DFT results

wurtzite-derived magnesium germanium nitride was studied in HSE, where its κ<sub>ph</sub> at 300 K along the most thermally conductive direction, from the BTE at the HSE06 level equals 69.51 W/mK.
HgBeTe2 (I-42d) (temperature: 300) was studied in HSE, where its κ<sub>ph</sub> at 300 K along the most thermally conductive direction, from the BTE at the HSE06 level equals 2.39 W/mK, its directionally averaged lattice thermal conductivity κ<sub>L</sub> of the isotopically pure crystal at 300 K from the HSE06 phonon BTE equals 2.33 W/mK, its τ<sub>4ph</sub>⁻¹/τ<sub>tot</sub>⁻¹ for heat-carrying phonons at T = 300 K (HSE06, Boltzmann equation) equals 20.0 %, its Λ<sub>50</sub> at 300 K (phonon BTE, HSE06) equals 164.3 nm, its κ<sub>ph</sub>(300 K) along a from HSE06 Boltzmann transport calculations equals 2.39 W/mK and its κ<sub>ph</sub>,b (300 K, HSE06 BTE) equals 2.39 W/mK.
Zn<sub>2</sub>PN<sub>3</sub> (Cmc2<sub>1</sub>, #36) was studied in HSE, where its κ<sub>ph</sub> at 300 K along the most thermally conductive direction, from the BTE at the HSE06 level equals 32.44 W/mK.
Within HSE, Li<sub>2</sub>EuGeSe<sub>4</sub> (I-42m, #121) (temperature: 300) (remark: without scattering by spins) is found to have a κ<sub>ph</sub> at 300 K along the most thermally conductive direction, from the BTE at the HSE06 level of 1.85 W/mK, a directionally averaged lattice thermal conductivity κ<sub>L</sub> of the isotopically pure crystal at 300 K from the HSE06 phonon BTE of 1.74 W/mK, a κ<sub>ph</sub>(300 K) along a from HSE06 Boltzmann transport calculations of 1.85 W/mK, a κ<sub>ph</sub>,b (300 K, HSE06 BTE) of 1.85 W/mK and a lattice thermal conductivity along the c axis at 300 K (BTE, HSE06) of 1.41 W/mK.
Within HSE, zircon (ZrSiO<sub>4</sub>) (temperature: 300) is found to have a κ<sub>ph</sub> at 300 K along the most thermally conductive direction, from the BTE at the HSE06 level of 23.66 W/mK, a directionally averaged lattice thermal conductivity κ<sub>L</sub> of the isotopically pure crystal at 300 K from the HSE06 phonon BTE of 21.24 W/mK, a τ<sub>4ph</sub>⁻¹/τ<sub>tot</sub>⁻¹ for heat-carrying phonons at T = 300 K (HSE06, Boltzmann equation) of 4.0 %, a Λ<sub>50</sub> at 300 K (phonon BTE, HSE06) of 49.0 nm, a κ<sub>ph</sub>(300 K) along a from HSE06 Boltzmann transport calculations of 19.43 W/mK and a κ<sub>ph</sub>,b (300 K, HSE06 BTE) of 19.43 W/mK. Measurements on it find a thermal conductivity of 0.0401 W/(cm K), or 4.01 W/(m K) (zircon, single crystal, in the basal plane, 318.7 K, natural crystal with some impurity).
double perovskite barium indium niobate was studied in HSE, where its κ<sub>ph</sub> at 300 K along the most thermally conductive direction, from the BTE at the HSE06 level equals 4.92 W/mK.
magnesium metaborate (Pbcn, #60) (temperature: 300) was studied in HSE, where its κ<sub>ph</sub> at 300 K along the most thermally conductive direction, from the BTE at the HSE06 level equals 12.14 W/mK, its directionally averaged lattice thermal conductivity κ<sub>L</sub> of the isotopically pure crystal at 300 K from the HSE06 phonon BTE equals 7.00 W/mK, its τ<sub>4ph</sub>⁻¹/τ<sub>tot</sub>⁻¹ for heat-carrying phonons at T = 300 K (HSE06, Boltzmann equation) equals 12.9 %, its Λ<sub>50</sub> at 300 K (phonon BTE, HSE06) equals 6.3 nm, its κ<sub>ph</sub>(300 K) along a from HSE06 Boltzmann transport calculations equals 3.70 W/mK and its κ<sub>ph</sub>,b (300 K, HSE06 BTE) equals 12.14 W/mK.
Within HSE, MgHgCd<sub>2</sub>Se<sub>4</sub> (I-42m, #121) is found to have a κ<sub>ph</sub> at 300 K along the most thermally conductive direction, from the BTE at the HSE06 level of 2.52 W/mK and an increase in lattice thermal conductivity on isotopic purification at 300 K (HSE06) of 0.9 %.
Ba<sub>4</sub>Hf<sub>3</sub>O<sub>10</sub> (I4/mmm, #139) (temperature: 300) was studied in HSE, where its κ<sub>ph</sub> at 300 K along the most thermally conductive direction, from the BTE at the HSE06 level equals 4.60 W/mK, its directionally averaged lattice thermal conductivity κ<sub>L</sub> of the isotopically pure crystal at 300 K from the HSE06 phonon BTE equals 3.89 W/mK, its τ<sub>4ph</sub>⁻¹/τ<sub>tot</sub>⁻¹ for heat-carrying phonons at T = 300 K (HSE06, Boltzmann equation) equals 18.2 %, its Λ<sub>50</sub> at 300 K (phonon BTE, HSE06) equals 8.9 nm, its κ<sub>ph</sub>(300 K) along a from HSE06 Boltzmann transport calculations equals 4.60 W/mK and its κ<sub>ph</sub>,b (300 K, HSE06 BTE) equals 4.60 W/mK.
Within HSE, Y<sub>2</sub>SnSe (R-3m, #166) (temperature: 300) (remark: without scattering by electrons; metallic, and in good metals electrons carry most of the heat; the lattice part leaves out scattering by electrons, so may be too high) is found to have a κ<sub>ph</sub> at 300 K along the most thermally conductive direction, from the BTE at the HSE06 level of 6.68 W/mK, a directionally averaged lattice thermal conductivity κ<sub>L</sub> of the isotopically pure crystal at 300 K from the HSE06 phonon BTE of 6.36 W/mK, a κ<sub>ph</sub>(300 K) along a from HSE06 Boltzmann transport calculations of 5.78 W/mK, a κ<sub>ph</sub>,b (300 K, HSE06 BTE) of 5.78 W/mK and a lattice thermal conductivity along the c axis at 300 K (BTE, HSE06) of 6.68 W/mK.
BaZn<sub>2</sub>O<sub>3</sub> (Cmc2<sub>1</sub>, #36) (temperature: 300) was studied in HSE, where its κ<sub>ph</sub> at 300 K along the most thermally conductive direction, from the BTE at the HSE06 level equals 3.87 W/mK, its directionally averaged lattice thermal conductivity κ<sub>L</sub> of the isotopically pure crystal at 300 K from the HSE06 phonon BTE equals 3.38 W/mK, its τ<sub>4ph</sub>⁻¹/τ<sub>tot</sub>⁻¹ for heat-carrying phonons at T = 300 K (HSE06, Boltzmann equation) equals 9.2 %, its Λ<sub>50</sub> at 300 K (phonon BTE, HSE06) equals 41.1 nm, its κ<sub>ph</sub>(300 K) along a from HSE06 Boltzmann transport calculations equals 2.73 W/mK and its κ<sub>ph</sub>,b (300 K, HSE06 BTE) equals 3.44 W/mK.
Within HSE, thortveitite (Sc2Si2O7) (C2/m) is found to have a κ<sub>ph</sub> at 300 K along the most thermally conductive direction, from the BTE at the HSE06 level of 11.53 W/mK.
ordered In<sub>0.5</sub>Al<sub>0.5</sub>Sb (P-4m2, #115) was studied in HSE, where its κ<sub>ph</sub> at 300 K along the most thermally conductive direction, from the BTE at the HSE06 level equals 19.61 W/mK.
Within HSE, La<sub>2</sub>SbS<sub>5</sub> (Pbam, #55) (temperature: 300) is found to have a κ<sub>ph</sub> at 300 K along the most thermally conductive direction, from the BTE at the HSE06 level of 2.48 W/mK, a directionally averaged lattice thermal conductivity κ<sub>L</sub> of the isotopically pure crystal at 300 K from the HSE06 phonon BTE of 1.71 W/mK, a τ<sub>4ph</sub>⁻¹/τ<sub>tot</sub>⁻¹ for heat-carrying phonons at T = 300 K (HSE06, Boltzmann equation) of 9.5 %, a Λ<sub>50</sub> at 300 K (phonon BTE, HSE06) of 13.6 nm, a κ<sub>ph</sub>(300 K) along a from HSE06 Boltzmann transport calculations of 1.30 W/mK and a κ<sub>ph</sub>,b (300 K, HSE06 BTE) of 1.33 W/mK.
Within HSE, CuIn<sub>2</sub>AsTe<sub>2</sub> (I-4m2, #119) (temperature: 300) is found to have a κ<sub>ph</sub> at 300 K along the most thermally conductive direction, from the BTE at the HSE06 level of 9.10 W/mK, a directionally averaged lattice thermal conductivity κ<sub>L</sub> of the isotopically pure crystal at 300 K from the HSE06 phonon BTE of 8.13 W/mK, a τ<sub>4ph</sub>⁻¹/τ<sub>tot</sub>⁻¹ for heat-carrying phonons at T = 300 K (HSE06, Boltzmann equation) of 16.2 %, a Λ<sub>50</sub> at 300 K (phonon BTE, HSE06) of 104.6 nm, a κ<sub>ph</sub>(300 K) along a from HSE06 Boltzmann transport calculations of 9.10 W/mK and a κ<sub>ph</sub>,b (300 K, HSE06 BTE) of 9.10 W/mK.
Within HSE, GaNbO4 (C2/m) (temperature: 300) is found to have a κ<sub>ph</sub> at 300 K along the most thermally conductive direction, from the BTE at the HSE06 level of 10.67 W/mK, a directionally averaged lattice thermal conductivity κ<sub>L</sub> of the isotopically pure crystal at 300 K from the HSE06 phonon BTE of 8.98 W/mK, a τ<sub>4ph</sub>⁻¹/τ<sub>tot</sub>⁻¹ for heat-carrying phonons at T = 300 K (HSE06, Boltzmann equation) of 5.8 %, a Λ<sub>50</sub> at 300 K (phonon BTE, HSE06) of 54.0 nm, a κ<sub>ph</sub>(300 K) along a from HSE06 Boltzmann transport calculations of 7.60 W/mK and a κ<sub>ph</sub>,b (300 K, HSE06 BTE) of 10.67 W/mK.